Calculations on SrAu5 in P6/mmm with r²SCAN+rVV10 yield an enthalpy of formation of -0.5 eV atom⁻¹.

With HSE06, we obtain for calcite LuBO3 an enthalpy of formation of -3.2 eV atom⁻¹.

Calculations on Li3Pd2Bi2 in R3m with r2SCAN yield an enthalpy of formation of -0.5 eV atom⁻¹.

Calculations on B2 LaMg in Pm-3m with r2SCAN yield an enthalpy of formation of -0.1 eV atom⁻¹. Experiment gives it a formation enthalpy of -24.3 kJ/mol (β-brass type, 292 K).